DFT results

Q: What does PBEsol give for N on the O site (N_O) (site 6 of 6) in monoclinic Sr2H3B5O11 (C2) (site fraction 1/22)?
A: The ΔE_sub is 5.2 eV.

Task: estimate the PBEsol result for In on the Pd site (In_Pd) (site 2 of 3) in rhombohedral Pd3RhTe6 (R3) (site fraction 1/12) (remark: doubtful).
Answer: mean density of states in a window of roughly ±0.4 eV centred on E_F 0.506 states/eV per atom

Task: estimate the r²SCAN result for orthorhombic RhIrLa2Mg4 (Amm2).
Answer: mean density of states in a window of roughly ±0.4 eV centred on E_F 0.618 states/eV per atom

Q: What does PBEsol give for Br on the Te site (Br_Te) (next to 2 Cd and 2 Zn) in orthorhombic ordered Cd0.6Zn0.4Se0.2Te0.8 (F222) (site fraction 1/12)?
A: The ΔE_sub is 0.5 eV.

Task: estimate the r²SCAN result for the (10-10) surface of NbMoCo4 (P-3m1) (12.1 Å film) (remark: doubtful: it includes the strain energy of another functional's geometry).
Answer: E_surf 2.8 J/m2

Task: estimate the PBEsol result for the (100) surface of tetragonal Ga2Y4O (I4/mmm) (4.5 Å slab).
Answer: mean density of states in a window of roughly ±0.2 eV centred on E_F 0.706 states/eV per atom

Q: What does r²SCAN give for the (001) surface of orthorhombic PtMo5Nb6 (Immm) (6.8 Å slab)?
A: The vacuum work function is 4.7 eV.

Task: estimate the PBEsol result for C on the O site (C_O) in trigonal Zr2O (P-3m1) (site fraction 1/9).
Answer: ΔE_sub 3.4 eV